Relaxed structures from a DFT study of Al on Ge's site next to Si on Ge's site in GeO2 (P3121)

They can include metastable forms, forms that only their symmetry keeps from distorting, and reference structures, such as a clean host or a free molecule. Many lattices were held, and may come from another functional. Learned potentials proposed many of the starting structures, and made any amorphous part.

A supercell with the defect (1 Al, 22 Ge, 48 O and 1 Si atoms, charge -1), relaxed in r2SCAN:
72
Lattice="0 -8.6383 -5.6746 0 8.6383 -5.6746 9.9746 0 5.6746" pbc="T T T"
Ge 2.253 -0.004 -9.463
O 1.217 -1.307 -8.951
O 0.726 -3.932 -8.06
O 3.259 0.39 -8.08
Ge 1.35 -2.383 -7.574
Ge 3.869 1.938 -7.555
O 3.004 -2.623 -7.072
O 5.528 1.716 -7.06
O 0.547 1.695 -7.036
O 0.557 6.856 -6.312
O 0.523 -1.697 -6.185
O 5.502 -1.694 -6.218
O 3.033 2.567 -6.152
Ge 1.371 -6.25 -5.662
Ge 3.869 -1.957 -5.701
Ge 6.366 2.379 -5.665
Ge 1.377 2.338 -5.63
O 3.232 -0.421 -5.165
O 8.275 -0.383 -5.196
O 5.72 3.929 -5.181
O 0.78 -4.695 -5.137
O 0.783 3.883 -5.123
O 1.236 -7.308 -4.271
O 3.711 -3.02 -4.316
O 8.742 -2.974 -4.323
O 1.209 1.245 -4.268
O 6.231 1.336 -4.273
O 3.668 5.621 -4.346
Ge 4.743 -4.318 -3.786
Ge 2.264 -0.048 -3.753
Ge 7.3 -0.002 -3.848
Ge 4.719 4.338 -3.8
O 3.711 -5.627 -3.258
O 6.209 -1.268 -3.29
O 3.692 3.017 -3.285
O 1.299 -1.372 -3.188
O 8.76 3.053 -3.236
O 5.734 -3.9 -2.407
O 0.84 -3.802 -2.413
O 3.28 0.401 -2.398
O 8.234 0.414 -2.406
O 5.689 4.734 -2.407
Ge 8.85 -6.68 -1.893
Si 1.375 -2.352 -1.872
Ge 6.355 -2.338 -1.923
Ge 8.873 1.945 -1.885
Ge 3.871 1.963 -1.898
Ge 6.406 6.256 -1.893
O 2.94 -2.568 -1.428
O 7.992 -2.6 -1.376
O 0.528 1.726 -1.37
O 5.524 1.733 -1.391
O 8.014 6.029 -1.397
O 8.011 -5.992 -0.515
O 5.474 -1.706 -0.545
O 3.026 2.613 -0.505
O 8.027 2.597 -0.494
Ge 3.816 -1.949 -0.054
Ge 8.845 -1.939 0
Ge 6.371 2.374 0
Al 8.903 6.709 -0.048
O 3.246 -0.39 0.499
O 8.223 -0.389 0.508
O 5.739 3.918 0.507
O 8.711 -3.001 1.382
O 6.193 1.31 1.38
Ge 9.784 -4.263 1.939
Ge 7.224 -0.004 1.9
Ge 9.694 4.357 1.875
O 6.19 -1.316 2.385
O 8.699 3.001 2.39
O 8.228 0.41 3.273

A supercell with the defect (1 Al, 22 Ge, 48 O and 1 Si atoms, charge -1), relaxed in HSE06:
72
Lattice="0 -8.6383 -5.6746 0 8.6383 -5.6746 9.9746 0 5.6746" pbc="T T T"
Ge 2.257 -0.009 -9.466
O 1.234 -1.298 -8.935
O 0.728 -3.913 -8.075
O 3.256 0.408 -8.099
Ge 1.344 -2.379 -7.575
Ge 3.863 1.939 -7.555
O 2.982 -2.615 -7.057
O 0.522 1.705 -7.021
O 5.504 1.716 -7.041
O 0.544 6.851 -6.324
O 0.499 -1.711 -6.203
O 5.48 -1.711 -6.234
O 3.01 2.551 -6.17
Ge 1.365 -6.261 -5.665
Ge 3.863 -1.97 -5.702
Ge 6.359 2.363 -5.664
Ge 1.37 2.329 -5.632
O 8.275 -0.402 -5.179
O 5.721 3.899 -5.165
O 0.78 -4.723 -5.121
O 3.234 -0.449 -5.149
O 0.785 3.857 -5.104
O 3.684 5.598 -4.367
O 1.253 -7.325 -4.292
O 3.727 -3.039 -4.334
O 8.756 -2.992 -4.333
O 1.226 1.229 -4.289
O 6.246 1.317 -4.287
Ge 4.748 -4.323 -3.786
Ge 2.269 -0.051 -3.756
Ge 7.306 -0.008 -3.844
Ge 4.726 4.332 -3.803
O 6.229 -1.261 -3.271
O 3.711 3.024 -3.271
O 3.73 -5.619 -3.24
O 1.309 -1.361 -3.183
O 8.776 3.06 -3.22
O 5.734 -3.882 -2.425
O 0.838 -3.79 -2.43
O 3.275 0.42 -2.416
O 8.233 0.434 -2.418
O 5.688 4.754 -2.426
Ge 8.844 -6.677 -1.893
Si 1.369 -2.348 -1.877
Ge 6.349 -2.337 -1.921
Ge 3.864 1.964 -1.9
Ge 8.864 1.95 -1.884
Ge 6.399 6.259 -1.895
O 2.924 -2.564 -1.419
O 7.969 -2.596 -1.357
O 0.505 1.735 -1.357
O 5.5 1.737 -1.375
O 7.994 6.034 -1.39
O 5.451 -1.723 -0.56
O 7.986 -6.01 -0.532
O 3.003 2.599 -0.525
O 8.001 2.585 -0.51
Ge 3.808 -1.963 -0.056
Ge 8.84 -1.952 0.001
Ge 6.362 2.361 0
Al 8.897 6.698 -0.049
O 3.244 -0.421 0.514
O 8.226 -0.418 0.526
O 5.735 3.888 0.523
O 8.729 -3.021 1.364
O 6.211 1.29 1.363
Ge 9.79 -4.27 1.937
Ge 7.232 -0.009 1.9
Ge 9.702 4.352 1.876
O 6.206 -1.307 2.4
O 8.717 3.011 2.406
O 8.226 0.43 3.256

A supercell with the defect (1 Al, 22 Ge, 48 O and 1 Si atoms, charge -1), relaxed in PBEsol:
72
Lattice="0 -8.6383 -5.6746 0 8.6383 -5.6746 9.9746 0 5.6746" pbc="T T T"
Ge 2.253 -0.004 -9.463
O 1.207 -1.31 -8.961
O 0.731 -3.941 -8.05
O 3.26 0.382 -8.072
Ge 1.351 -2.381 -7.574
Ge 3.869 1.941 -7.556
O 3.014 -2.625 -7.084
O 5.536 1.713 -7.07
O 0.554 1.696 -7.046
O 0.567 6.867 -6.303
O 0.532 -1.69 -6.175
O 5.512 -1.686 -6.21
O 3.041 2.576 -6.144
Ge 1.371 -6.25 -5.662
Ge 3.871 -1.956 -5.703
Ge 6.365 2.38 -5.665
Ge 1.377 2.341 -5.63
O 3.238 -0.408 -5.176
O 8.277 -0.367 -5.197
O 5.723 3.942 -5.191
O 0.779 -4.685 -5.148
O 0.787 3.896 -5.131
O 1.228 -7.303 -4.262
O 3.701 -3.013 -4.308
O 8.736 -2.97 -4.311
O 1.202 1.251 -4.261
O 6.219 1.344 -4.261
O 3.66 5.626 -4.335
Ge 4.744 -4.314 -3.785
Ge 2.269 -0.045 -3.757
Ge 7.299 0.005 -3.844
Ge 4.722 4.339 -3.8
O 3.702 -5.627 -3.267
O 6.2 -1.266 -3.296
O 3.685 3.015 -3.295
O 1.296 -1.374 -3.203
O 8.748 3.052 -3.246
O 5.736 -3.904 -2.397
O 0.845 -3.813 -2.408
O 3.283 0.394 -2.389
O 8.23 0.411 -2.39
O 5.691 4.725 -2.397
Ge 8.85 -6.68 -1.891
Si 1.38 -2.349 -1.874
Ge 6.357 -2.333 -1.922
Ge 3.871 1.966 -1.898
Ge 8.87 1.951 -1.882
Ge 6.408 6.258 -1.895
O 2.956 -2.573 -1.438
O 8.003 -2.603 -1.386
O 0.536 1.719 -1.379
O 5.532 1.73 -1.399
O 8.022 6.028 -1.405
O 8.017 -5.984 -0.506
O 5.488 -1.698 -0.53
O 3.034 2.621 -0.496
O 8.034 2.61 -0.482
Ge 3.82 -1.948 -0.052
Ge 8.847 -1.937 0.001
Ge 6.37 2.376 0.003
Al 8.904 6.713 -0.044
O 3.248 -0.38 0.49
O 8.229 -0.377 0.5
O 5.741 3.931 0.499
O 8.703 -2.995 1.392
O 6.186 1.315 1.39
Ge 9.784 -4.263 1.938
Ge 7.227 -0.003 1.901
Ge 9.695 4.358 1.878
O 6.183 -1.319 2.375
O 8.693 2.996 2.381
O 8.228 0.399 3.285

A supercell with the defect (1 Al, 22 Ge, 48 O and 1 Si atoms, charge -1), relaxed in RPBE:
72
Lattice="0 -8.6383 -5.6746 0 8.6383 -5.6746 9.9746 0 5.6746" pbc="T T T"
Ge 2.24 0.002 -9.463
O 1.178 -1.315 -8.974
O 3.267 0.358 -8.059
O 0.735 -3.962 -8.039
Ge 1.36 -2.387 -7.573
Ge 3.877 1.934 -7.554
O 3.04 -2.637 -7.096
O 0.579 1.684 -7.061
O 0.59 6.884 -6.286
O 0.558 -1.664 -6.162
O 5.538 -1.655 -6.198
O 3.064 2.602 -6.131
Ge 1.379 -6.229 -5.66
Ge 3.883 -1.936 -5.703
Ge 6.377 2.397 -5.663
Ge 1.384 2.357 -5.629
O 0.79 -4.647 -5.152
O 3.243 -0.373 -5.183
O 8.291 -0.341 -5.211
O 5.737 3.977 -5.197
O 0.791 3.93 -5.143
O 1.198 -7.289 -4.251
O 3.678 -2.998 -4.298
O 8.706 -2.955 -4.302
O 1.17 1.261 -4.251
O 6.197 1.353 -4.253
O 3.637 5.642 -4.324
Ge 7.293 0.003 -3.851
Ge 4.732 -4.31 -3.785
Ge 2.252 -0.042 -3.753
Ge 4.713 4.347 -3.797
O 3.675 -5.632 -3.278
O 6.178 -1.278 -3.314
O 3.659 3.013 -3.303
O 8.72 3.049 -3.258
O 1.269 -1.383 -3.206
O 5.74 -3.931 -2.382
O 0.843 -3.83 -2.381
O 3.289 0.373 -2.377
O 8.241 0.383 -2.382
O 5.702 4.699 -2.381
Ge 8.861 -6.688 -1.891
Si 1.384 -2.354 -1.865
Ge 6.366 -2.341 -1.924
Ge 8.879 1.942 -1.886
Ge 3.88 1.961 -1.896
Ge 6.423 6.249 -1.891
O 5.56 -6.938 -1.405
O 2.97 -2.583 -1.448
O 8.027 -2.62 -1.397
O 0.564 1.707 -1.39
O 5.556 1.714 -1.408
O 8.047 6.008 -1.407
O 8.045 -5.962 -0.493
O 5.509 -1.67 -0.523
O 3.059 2.649 -0.482
O 8.059 2.633 -0.473
Ge 3.827 -1.93 -0.054
Ge 8.856 -1.92 0
Ge 6.38 2.392 0.004
Al 8.914 6.725 -0.042
O 3.257 -0.343 0.481
O 8.234 -0.342 0.485
O 5.754 3.966 0.491
O 8.677 -2.977 1.405
O 6.159 1.328 1.402
Ge 9.772 -4.253 1.945
Ge 7.217 0.001 1.9
Ge 9.68 4.364 1.878
O 6.163 -1.328 2.365
O 8.664 2.992 2.373
O 8.243 0.372 3.293
